First-principles data

We ran r²SCAN on RbGaSn2O6 (C2/m) and found that its largest acousto-optic figure of merit for longitudinal sound is 1.25 10⁻¹⁵ s³/kg and its largest Brillouin figure n⁷p²/ρv is 38.4 10⁻⁹ m² s/kg.